Computed values

| compound | symmetry | system | method | d$_{max}$ from Al to its first coordination shell [angstrom] | ΔV/V$_{0}$ [%] |
|---|---|---|---|---|---|
| orthorhombic Al$_{3}$O$_{4}$ | Imma | under 3 GPa | DFT (PBE) | 2.012 | -1.713 |
| orthorhombic AlB$_{2}$N$_{3}$ | Cmcm | under 8 GPa | rev-vdW-DF2 | 1.812 | -12.91 |